First-principles data

LiNa4H5 in #71 | hybrid DFT (HSE06) | theoretical electronic band gap: 4.8 eV
sulvanite-type Cu3VTe4 in P-43m | hybrid DFT (HSE06) | theoretical Eg^dir: 1.34 eV
Cu2EuO4 in #88 | DFT (r2SCAN) | highest magnetic moment on any atom: 6.11 μB | saturation magnetisation μ_0M_s: 1.03 T | absolute DOS spin polarization at EF: 100 % | energy of the lowest non-ferromagnetic order relative to the ferromagnetic state: 11 meV per magnetic atom
AlMg2AgSe4 in #31 | DFT (r2SCAN) | crystal density: 4.06 g/cc | energy above the convex hull of competing phases: -1 meV per atom | cohesive energy of the solid: 3.61 eV atom⁻¹
GaCoMn in #156 | DFT (r2SCAN) | crystal density: 8.24 g/cc | energy above the convex hull of competing phases: 68 meV per atom | cohesive energy of the solid: 3.77 eV atom⁻¹ | total density of states (TDOS) at EF: 0.48 per eV per atom
ilmenite-type MnZnO3 | hybrid DFT (HSE06) | formation energy per atom: -1.6 eV atom⁻¹
(1 1 0) Cd9Ag2Ca surface in #141 | DFT (r2SCAN) | E_vac − EF: 3.8 eV
Ti3MgN in #221 | DFT (r2SCAN) | shear modulus: 86 GPa | Young modulus: 216 GPa
Ba4NaB3N6 in #229 | DFT (r2SCAN) | magnetic moment per atom: 0.0 Bohr magnetons per atom
CuGd2RbTe4 in #63 | DFT (r2SCAN) | volume per atom: 33 A^3/atom
(2 0 -1) Pd3BaP2 surface in #12 | DFT (r2SCAN) | surface energy γ: 0.8 J/m2
KAgSe2 in Pmmm | r2SCAN+rVV10 | magnetic moment per atom: 0.0 Bohr magnetons per atom